Simulation summary

We ran HSE06 hybrid DFT on the Fe-Co-Ni compound Fe₂CoNi₃ (P3̄m1) (remark: doubtful: the cells may be in different spin or electronic states, so their differences needn't come from the stated change) and found that its magnetization M is 1.70 μ_B/atom.

We ran r2SCAN meta-GGA on a (100) film of Zr2PtSi2Ge (about 8 Å thick (on the ordered crystal's own axes), with Ti for the outermost Ge) and found that its magnetization M is 0.18 μ_B/atom.

We ran GGA-PBEsol on the (100) surface of Co-Sn compound Co₈Sn (I4/mmm) (d_slab = 11.3 Å) and found that its magnetization M is 1.35 μ_B/atom.

We ran TASK on a freestanding sheet of LiCrBr₄ (lithium chromium bromide) (P2/m) (thickness of 2 layers) and found that its magnetization M is 0.50 μ_B/atom.

We ran GGA-PBEsol on the La-Ce-Ni-Bi compound LaCe₃Ni₄Bi₄ (P4̄3m) and found that its magnetization M is 0.22 μ_B/atom.

When the (11-20) surface of BaTaRhO6 (P312) (10.5 Å film) is calculated with r2SCAN meta-GGA, the magnetization M is 0.11 μ_B/atom.

We ran PBEsol+SOC on cerium diphosphide (P2₁/c) and found that its magnetization M is 0.09 μ_B/atom.

When the (110) surface of Ta-V-Fe compound Ta₂VFe (P4/mmm) (d_slab = 6.5 Å) is calculated with HSE06 hybrid DFT, the magnetization M is 0.75 μ_B/atom.

When the (112̄0) surface of CsCoF₃ (cesium cobalt fluoride) (P6₃/mmc) (d_slab = 6.2 Å) is calculated with r2SCAN+SOC, the magnetization M is 0.60 μ_B/atom.

When the (100) surface of Fe-Co-Pd compound Fe₄Co₃Pd (I4/mmm) (d_slab = 7.7 Å) is calculated with r2SCAN meta-GGA, the magnetization M is 2.28 μ_B/atom.

We ran PBEsol+SOC on B1 Co6 Ge2 (P6̄2m) and found that its magnetization M is 0.58 μ_B/atom.

When ScMnFeCoC (Pmmm) is calculated with SCAN+rVV10, the magnetization M is 0.62 μ_B/atom.

When the (100) surface of UCuC₂ (uranium copper carbide) (P4/nmm) (d_slab = 3.5 Å) is calculated with GGA-PBEsol, the magnetization M is 0.36 μ_B/atom.

When the (0001) surface of Fe-Al compound Fe₂Al (P3̄m1) (d_slab = 12.7 Å) is calculated with GGA-PBEsol, the magnetization M is 1.39 μ_B/atom.

We ran HISS on the (010) surface of Ni₅Ge (nickel germanide) (Cmmm) (d_slab = 10.4 Å) and found that its magnetization M is 0.61 μ_B/atom.

We ran GGA-PBEsol on the (0001) surface of MnPt₃Sb₈ (manganese platinum antimonide) (R3̄) (d_slab = 11.1 Å) (remark: not the ground state) and found that its magnetization M is 0.22 μ_B/atom.